Task: estimate the r2SCAN+U result for Ta<sub>3</sub>VP<sub>6</sub>O<sub>24</sub> (P1, #1).
Answer: single-crystal elastic constant C11 161 GPa, single-crystal elastic constant C12 40.4 GPa, single-crystal elastic constant C13 56.2 GPa, single-crystal elastic constant C22 155 GPa, single-crystal elastic constant C23 55.1 GPa and single-crystal elastic constant C33 73.0 GPa

Task: estimate the r2SCAN+rVV10 result for C<sub>13</sub>H<sub>13</sub>N<sub>5</sub>O (P-1, #2).
Answer: hole mass 26° off the a-axis 5.4 m0, hole effective mass m<sub>h</sub>* at 22° from [010] 7.8 m0 and hole mass m<sub>h</sub> at 21 degrees from [1−11] 18 m0

Q: What does r²SCAN give for In<sub>2</sub>CuMg (P4mm, #99)?
A: The energy width ΔE of the hyperbolic window is 0.00 eV and the avg. Im ε<sub>inter</sub> for λ from 800 to 2500 nm is 54.

Task: estimate the r2SCAN+rVV10 result for BiNa<sub>2</sub>Rb<sub>4</sub>P (P-6m2, #187).
Answer: minimum sodium–bismuth bond distance d<sub>min</sub> 3.20 Å, minimum sodium–phosphorus bond distance d<sub>min</sub> 3.20 Å, shortest Rb–Rb bond length 3.50 Å and minimum rubidium–phosphorus bond distance d<sub>min</sub> 3.65 Å

Task: estimate the r2SCAN+U result for NaPuVF6 (P-31c).
Answer: local magnetic moment on Pu 4.43 μB and local magnetic moment on V 2.26 μB

Task: estimate the r²SCAN result for Ca2ScHfAs4 (P2/m).
Answer: interband ε<sub>2</sub> at 0.5 eV 13, interband ε<sub>2</sub> at 0.75 eV 16, interband ε<sub>2</sub> at 1 eV 8.9, interband ε<sub>2</sub> at 1.25 eV 10, interband ε<sub>2</sub> at 1.5 eV 12 and interband ε<sub>2</sub> at 2 eV 10

Task: estimate the r2SCAN+rVV10 result for C<sub>4</sub>H<sub>12</sub>Cu<sub>3</sub>N<sub>20</sub> (P-1, #2).
Answer: in-plane m<sub>e</sub>* 8.8 m0, m<sub>e</sub>* (DOS) 5.6 m0, N<sub>c</sub> at 300 K 3.3e+20 cm^-3, energy of the next same-spin conduction band above the lowest conduction band 0.00 eV, separation between the spin-up and spin-down conduction band minima 2.48 eV and hole effective mass m<sub>p</sub>* 7.4 m0

Task: estimate the r²SCAN result for GaPd<sub>4</sub>MgSc<sub>2</sub> (P4/mmm, #123).
Answer: reflectance at 450 nm 34 %, reflectance at 550 nm 41 %, reflectance at 633 nm 47 % and reflectance at 650 nm 51 %

Task: estimate the r²SCAN result for Mo<sub>3</sub>W<sub>4</sub>V<sub>2</sub> (P-3m1, #164).
Answer: B<sub>0</sub> 279 GPa

Task: estimate the r²SCAN result for Mg3Ir3CuGa2 (P-62m).
Answer: average volume of magnesium atoms by Bader partitioning 5.1 Å³, average volume of iridium atoms by Bader partitioning 24.0 Å³, average volume of copper atoms by Bader partitioning 16.8 Å³ and average volume of gallium atoms by Bader partitioning 13.1 Å³

Task: estimate the r²SCAN result for Zr<sub>7</sub>Ca<sub>2</sub>O<sub>16</sub> (R-3, #148).
Answer: B<sub>0</sub> 184 GPa

Task: estimate the r²SCAN result for SnU<sub>2</sub>N<sub>2</sub> (I4/mmm, #139).
Answer: average volume of uranium atoms by Bader partitioning 19.4 Å³, average volume of tin atoms by Bader partitioning 34.2 Å³ and average volume of nitrogen atoms by Bader partitioning 11.8 Å³

Task: estimate the r²SCAN result for BiPd<sub>6</sub> (R-3m, #166).
Answer: electronic density of states at the Fermi level N(E<sub>F</sub>) 0.50 per eV per atom

Q: What does r2SCAN+U give for AlNiY<sub>2</sub>O<sub>6</sub> (P2<sub>1</sub>/c, #14)?
A: The effective mass of electrons is 5.30 m0.

Q: What does r2SCAN+rVV10 shifted to the HSE06 gap give for C<sub>7</sub>H<sub>5</sub>CuN<sub>3</sub>O<sub>2</sub> (Pnma, #62)?
A: The static index of refraction (electronic only) is 1.82, the ε<sub>inf</sub> is 3.30, the refractive index at 589 nm is 1.86, the double refraction at long wavelengths is 0.059, the birefringence at a wavelength of 589 nm is 0.065 and the Abbe value is 24.

Q: What does r2SCAN+rVV10 give for C18H22CuN4O8S2 (P-1)?
A: The V/N is 8.8 Å³/atom.